monoclinic B2S2O9 (C2, monoclinic), nanosheet, 3-layer stack by HSE06+D3 (remark: doubtful: the cell may not be fully relaxed) -> height between the outermost atoms 24.40 Å, mean spacing of the layers 8.629 Å
trigonal RhTeBr (P3m1, trigonal), nanosheet, 2-layer stack by r²SCAN+D3(BJ) (remark: doubtful) -> height between the outermost atoms 9.233 Å
Pt3Se4Te2, neutral Te vacancy (site 2 of 2) in a sheet, 27-atom cell by r²SCAN -> height between the outermost atoms 2.890 Å, mean outward shift of the defect site's first shell of neighbours -0.016 Å, largest shift of a host atom 0.097 Å
hexagonal YHBrI (P6_3mc, hexagonal), nanosheet, 1L by HSE06+D3 -> height between the outermost atoms 4.002 Å, lattice constant a 3.903 Å
LiH2N, Ni replacing Li in a sheet, 8.33% Ni-doped by HSE06 -> height between the outermost atoms 4.255 Å, mean distance from the doped site to its 10 nearest neighbours 2.514 Å, change in area per atom 0.998 %
SiBiTe3, neutral Te-on-Bi antisite in a sheet, 30-atom cell by r²SCAN -> height between the outermost atoms 3.994 Å, mean outward shift of the defect site's first shell of neighbours -0.017 Å, largest shift of a host atom 0.031 Å
ReMoS4, neutral Mo-on-Re antisite defect (site 2 of 2) in a sheet, simulation box of 36 atoms by r²SCAN -> height between the outermost atoms 3.211 Å, mean outward shift of the defect site's first shell of neighbours 0.031 Å, largest shift of a host atom 0.130 Å
ordered InSe0.75S0.25, neutral In vacancy (site 8 of 8) in a sheet, simulation box of 32 atoms by r²SCAN -> height between the outermost atoms 5.726 Å, mean outward shift of the defect site's first shell of neighbours -0.432 Å, largest shift of a host atom 1.498 Å
rhombohedral NbPo2H (R3m, rhombohedral), nanosheet, 3-layer stack by HSE06+D3 -> height between the outermost atoms 19.02 Å, mean spacing of the layers 7.512 Å
Mo2WO8, neutral W-on-Mo antisite defect in a sheet, simulation box of 33 atoms by r²SCAN -> height between the outermost atoms 6.992 Å, mean outward shift of the defect site's first shell of neighbours 0.000 Å, largest shift of a host atom 0.043 Å
Ge2O3, neutral Ge vacancy (3-fold site) in a sheet, 30-atom cell by HSE06 -> height between the outermost atoms 4.239 Å, mean outward shift of the defect site's first shell of neighbours 0.151 Å, largest shift of a host atom 1.294 Å
CBiO3, neutral C vacancy in a sheet, 40-atom cell by r²SCAN -> height between the outermost atoms 3.296 Å, mean outward shift of the defect site's first shell of neighbours 0.105 Å, largest shift of a host atom 0.376 Å
AsSeCl, neutral As-on-Se antisite defect in a sheet, simulation box of 36 atoms by PBEsol -> height between the outermost atoms 3.220 Å, mean outward shift of the defect site's first shell of neighbours -0.091 Å, largest shift of a host atom 0.174 Å
PdTeI2, S substituting for I (2-fold site) in a sheet, 12.5% S by r²SCAN -> height between the outermost atoms 7.415 Å, mean distance from the doped site to its 2 nearest neighbours 2.529 Å, change in area per atom -1.321 %
Zr3S2Se4, neutral S-on-Se antisite (site 2 of 2) in a sheet, 27-atom cell by r²SCAN -> height between the outermost atoms 3.204 Å, mean outward shift of the defect site's first shell of neighbours -0.015 Å, largest shift of a host atom 0.021 Å
SnZnSeTe, neutral Zn vacancy in a sheet, 36-atom cell by r²SCAN -> height between the outermost atoms 5.171 Å, mean outward shift of the defect site's first shell of neighbours -0.151 Å, largest shift of a host atom 1.593 Å
SnTaZr2Se8, neutral Se vacancy (site 4 of 8) in a sheet, simulation box of 36 atoms by r²SCAN -> height between the outermost atoms 3.452 Å, mean outward shift of the defect site's first shell of neighbours 0.409 Å, largest shift of a host atom 0.471 Å
Ga2In6TeSe7, neutral Te-on-Ga antisite defect (next to 1 In, 1 Se and 2 Te) in a sheet, simulation box of 32 atoms by r²SCAN -> height between the outermost atoms 6.144 Å, mean outward shift of the defect site's first shell of neighbours 0.418 Å, largest shift of a host atom 1.113 Å
BiSbTe3, neutral Bi-on-Sb antisite defect in a sheet, simulation box of 20 atoms by r²SCAN -> height between the outermost atoms 7.534 Å, mean outward shift of the defect site's first shell of neighbours 0.050 Å, largest shift of a host atom 0.089 Å
GaSe, neutral Ga-on-Se antisite in a sheet, 36-atom cell by r²SCAN -> height between the outermost atoms 4.836 Å, mean outward shift of the defect site's first shell of neighbours 0.153 Å, largest shift of a host atom 0.181 Å
Mo3Nb2S7Se3, neutral Nb-on-Se antisite defect (site 2 of 3) in a sheet, simulation box of 30 atoms by r²SCAN -> height between the outermost atoms 3.428 Å, mean outward shift of the defect site's first shell of neighbours 0.096 Å, largest shift of a host atom 0.253 Å
Ta2NiS6, neutral S vacancy (next to 1 Ni and 2 Ta) in a sheet, simulation box of 27 atoms by r²SCAN -> height between the outermost atoms 3.566 Å, mean outward shift of the defect site's first shell of neighbours 0.048 Å, largest shift of a host atom 0.403 Å
SnVSe4, S replacing Se (next to 2 Sn and 1 V) in a sheet, 4.17% S-doped by r²SCAN (remark: doubtful: the cells may differ in a second way, such as a distortion that only some of them made, so their differences needn't come from the stated change) -> height between the outermost atoms 3.355 Å, change in area per atom 0.373 %
CdVI4, neutral vanadium-on-I antisite defect (next to 1 Cd and 2 V) in a sheet, simulation box of 36 atoms by r²SCAN (remark: doubtful: the run may have ended in a false, metastable or unconverged electronic or spin state) -> height between the outermost atoms 3.595 Å, mean outward shift of the defect site's first shell of neighbours -0.442 Å, largest shift of a host atom 1.410 Å
PtHfS3Se, P replacing Se in a sheet, 25% P-doped by HSE06 -> height between the outermost atoms 3.051 Å, mean distance from the doped site to its 3 nearest neighbours 2.467 Å, change in area per atom 0.265 %
BiAsSe3, neutral Se vacancy (next to 3 Bi) in a sheet, simulation box of 45 atoms by PBEsol -> height between the outermost atoms 6.757 Å, mean outward shift of the defect site's first shell of neighbours -0.079 Å, largest shift of a host atom 0.167 Å
Sn2V2S3Se5, neutral S vacancy (site 1 of 3) in a sheet, simulation box of 36 atoms by r²SCAN -> height between the outermost atoms 3.473 Å, mean outward shift of the defect site's first shell of neighbours 0.580 Å, largest shift of a host atom 0.598 Å
CaO4Cl2, neutral Ca vacancy in a sheet, simulation box of 28 atoms by r²SCAN -> height between the outermost atoms 4.407 Å, mean outward shift of the defect site's first shell of neighbours 0.424 Å, largest shift of a host atom 0.460 Å
TiMn2S6, neutral S vacancy (next to 3 Mn) in a sheet, 27-atom cell by r²SCAN -> height between the outermost atoms 2.894 Å, mean outward shift of the defect site's first shell of neighbours 0.168 Å, largest shift of a host atom 0.169 Å
ZrS2, Se replacing S in a sheet, 2.08% Se-doped by HSE06 -> height between the outermost atoms 3.090 Å, mean distance from the doped site to its 3 nearest neighbours 2.696 Å, change in area per atom 0.096 %
NiSe2, neutral Se-on-Ni antisite in a sheet, 36-atom cell by HSE06 -> height between the outermost atoms 2.790 Å, mean outward shift of the defect site's first shell of neighbours 0.217 Å, largest shift of a host atom 0.220 Å
TiHf2S6, neutral S vacancy in a sheet, simulation box of 36 atoms by r²SCAN -> height between the outermost atoms 3.068 Å, mean outward shift of the defect site's first shell of neighbours 0.397 Å, largest shift of a host atom 0.410 Å